According to rVV10, I6 Mg2 Zn1 [C2/m] has an energy of formation of -1.20 eV/atom. At the HSE06 level, Cu1 Ir1 Mo6 [Pm-3] (remark: doubtful: it includes the strain energy of another functional's geometry) shows an energy of formation of 0.10 eV/atom.